We ran DFT (r2SCAN) on a defect of charge +2 consisting of holes self-trapped as a peroxide in a loosely packed amorphous InGaZnO4 network of density 5.53 g/cm³ (charge +2, as a peroxide ion, with O bonded to In at 2.18 Å, In at 2.23 Å, and O bonded to In at 2.08 Å, In at 2.52 Å) (remark: a learned potential made the glass; the holes would rather be in the valence band) and found that its O–O bond length is 1.517 Å, its highest harmonic wavenumber of the defect with the host atoms frozen is 837 cm-1 and its average Bader effective charge of the O in question is -0.69 e.